Calculated properties

r2SCAN+rVV10 predicts that Rb2KAu3As2 in R-3m, #166 has a number of electrons in occupied 4s states per As atom of 1.7, a band center ε_4s − E_VBM of occupied As states of -10.07 eV, a number of electrons in occupied 4p states per As atom of 4.2 and a band center ε_4p − E_VBM of occupied As states of -1.91 eV.
r2SCAN+rVV10 gives KLiSr2I6 in R3 a number of electrons in occupied 3p states per K atom of 6.0, a band center ε_3p − E_VBM of occupied K states of -12.40 eV, a number of electrons in occupied 5p states per I atom of 5.7 and a band center ε_5p − E_VBM of occupied I states of -0.92 eV.
DFT-r2SCAN gives LaNiSb in P6_3mc, #186 a number of electrons in occupied 5d states per La atom of 2.1, an occupied La 5d band center relative to the Fermi level of -2.51 eV, a number of electrons in occupied 4f states per La atom of 0.2, an occupied La 4f band center relative to the Fermi level of -1.65 eV, a number of electrons in occupied 3d states per Ni atom of 9.0 and an occupied Ni 3d band center relative to the Fermi level of -1.54 eV.
DFT-r2SCAN gives YAcUO6 in P-31c, #163 a number of electrons in occupied 4d states per Y atom of 1.1, a band center ε_4d − E_VBM of occupied Y states of -2.18 eV, a number of electrons in occupied 6d states per Ac atom of 0.9, a band center ε_6d − E_VBM of occupied Ac states of -2.27 eV, a number of electrons in occupied 5f states per Ac atom of 0.4 and a band center ε_5f − E_VBM of occupied Ac states of -1.60 eV.
DFT-r2SCAN predicts that HfGeS in I4/mmm, #139 has a number of electrons in occupied 5d states per Hf atom of 2.9, a number of electrons in occupied 4s states per Ge atom of 1.3, an occupied Ge 4s band center relative to the Fermi level of -9.72 eV, a number of electrons in occupied 4p states per Ge atom of 2.9, an occupied Ge 4p band center relative to the Fermi level of -4.57 eV and a number of electrons in occupied 3p states per S atom of 4.6.
r2SCAN+rVV10 predicts that Cs2PdBi2 in Cmcm, #63 has a number of electrons in occupied 5p states per Cs atom of 6.0, a band center ε_5p − E_VBM of occupied Cs states of -9.39 eV, a number of electrons in occupied 4d states per Pd atom of 9.4, a band center ε_4d − E_VBM of occupied Pd states of -1.95 eV, a number of electrons in occupied 6s states per Bi atom of 1.8 and a band center ε_6s − E_VBM of occupied Bi states of -10.15 eV.
DFT-r2SCAN predicts that LaMnNiGe2 in I-4m2, #119 has a number of electrons in occupied 3d states per Ni atom of 8.9, an occupied Ni 3d band center relative to the Fermi level of -1.79 eV, a number of electrons in occupied 4s states per Ge atom of 1.4, an occupied Ge 4s band center relative to the Fermi level of -9.01 eV, a number of electrons in occupied 4p states per Ge atom of 3.1 and an occupied Ge 4p band center relative to the Fermi level of -3.03 eV.
DFT-r2SCAN predicts that LaIrPtSn2 in P4/nmm, #129 has a number of electrons in occupied 5d states per La atom of 2.0, an occupied La 5d band center relative to the Fermi level of -2.41 eV, a number of electrons in occupied 4f states per La atom of 0.2, an occupied La 4f band center relative to the Fermi level of -1.75 eV, a number of electrons in occupied 5d states per Ir atom of 8.2 and an occupied Ir 5d band center relative to the Fermi level of -2.48 eV.
DFT-r2SCAN predicts that Y3NiIn3Si2 in P-62m, #189 has a number of electrons in occupied 4d states per Y atom of 2.2, an occupied Y 4d band center relative to the Fermi level of -2.59 eV, a number of electrons in occupied 3d states per Ni atom of 8.9, an occupied Ni 3d band center relative to the Fermi level of -2.06 eV, a number of electrons in occupied 5s states per In atom of 1.0 and an occupied In 5s band center relative to the Fermi level of -6.55 eV.
DFT-r2SCAN gives CrFeP2 in Pmc2_1, #26 a number of electrons in occupied 3d states per Cr atom of 5.3, an occupied Cr 3d band center relative to the Fermi level of -2.41 eV, a number of electrons in occupied 3d states per Fe atom of 7.0, an occupied Fe 3d band center relative to the Fermi level of -2.45 eV, a number of electrons in occupied 3p states per P atom of 3.5 and an occupied P 3p band center relative to the Fermi level of -4.84 eV.
r2SCAN+rVV10 predicts that Ni2WSe4 in I-42m, #121 has a number of electrons in occupied 3d states per Ni atom of 8.7, an occupied Ni 3d band center relative to the Fermi level of -2.04 eV, a number of electrons in occupied 5d states per W atom of 5.0, an occupied W 5d band center relative to the Fermi level of -3.54 eV, a number of electrons in occupied 4p states per Se atom of 4.4 and an occupied Se 4p band center relative to the Fermi level of -3.75 eV.
DFT-r2SCAN predicts that FeNiP in P-62m, #189 has a number of electrons in occupied 3d states per Fe atom of 6.9, an occupied Fe 3d band center relative to the Fermi level of -2.63 eV, a number of electrons in occupied 3d states per Ni atom of 8.8, an occupied Ni 3d band center relative to the Fermi level of -2.26 eV, a number of electrons in occupied 3p states per P atom of 3.8 and an occupied P 3p band center relative to the Fermi level of -5.74 eV.
r2SCAN+U gives ScCrTaO6 in P4_2nm, #102 a number of electrons in occupied 2p states per O atom of 4.9 and a band center ε_2p − E_VBM of occupied O states of -2.92 eV.
r2SCAN+rVV10 predicts that SrI2 in Pnma, #62 has a number of electrons in occupied 5p states per I atom of 5.7 and a band center ε_5p − E_VBM of occupied I states of -1.27 eV.
r2SCAN+U gives Na2Ni2FeO6 in C2/m a number of electrons in occupied 3d states per Ni atom of 8.1, a band center ε_3d − E_VBM of occupied Ni states of -3.48 eV, a number of electrons in occupied 3d states per Fe atom of 5.6, a band center ε_3d − E_VBM of occupied Fe states of -5.77 eV, a number of electrons in occupied 2p states per O atom of 5.0 and a band center ε_2p − E_VBM of occupied O states of -3.09 eV.
DFT-r2SCAN predicts that MgZr2Ru5B2 in P4/mbm has a number of electrons in occupied 4d states per Zr atom of 2.9, an occupied Zr 4d band center relative to the Fermi level of -2.47 eV, a number of electrons in occupied 4d states per Ru atom of 7.4, an occupied Ru 4d band center relative to the Fermi level of -2.32 eV, a number of electrons in occupied 2p states per B atom of 2.4 and an occupied B 2p band center relative to the Fermi level of -3.87 eV.